monoclinic SnSiGe₂ (space group Pm, no. 6) ((100) in-plane biaxial strain of -0.75%) was studied in r2SCAN meta-GGA, where its longest distance from Sn to its first shell of neighbours equals 2.632 Å and its strain normal to the (100) plane equals 0.410 %. monoclinic VPtS₄ (space group P2/m, no. 10) was studied in PBE+rVV10L (remark: doubtful: it includes the strain energy of another functional's geometry), where its formation energy equals -0.6 eV/atom. Within r2SCAN meta-GGA, cubic TiRu (space group Pm-3m, no. 221) (lattice fixed to that of HfRu) is found to have an elastic constant C44 of 55.88 GPa, a Poisson's ratio (Hill average) of 0.224, a longitudinal speed of sound in a polycrystal of 5.412 km/s, a transverse speed of sound in a polycrystal of 3.228 km/s and an elastic Debye temperature of 415.6 K. YMnAl (space group P4/nmm) was studied in DFT (PBEsol), where its lowest optical phonon at the zone centre (negative if imaginary) equals 105.4 cm⁻¹. Within DFT (PBE), rhombohedral ZnCdSn₂O₆ (space group R3, no. 146) (+3.6% strain along [0001], no Poisson relaxation) is found to have an energy relative to the unstrained cell of 6.095 meV/atom and a uniaxial stress, positive in tension of 4.175 GPa. Within SevenNet-l3i5 (machine-learned potential), Cs2SnGeI6 (space group P4/m) is found to have a volume of 46 Å³/atom. Within SCAN, NiPt (space group R-3m) (no spin) (remark: doubtful: it includes the strain energy of another functional's geometry) is found to have an energy relative to the ferromagnetic start of 164.4 meV per Ni atom. cubic SrTiO3 (space group Pm-3m) (+1% uniaxial strain along [001]) was studied in vdW-DF, where its energy relative to the unstrained cell equals 0.674 meV/atom and its uniaxial stress, positive in tension equals 2.226 GPa.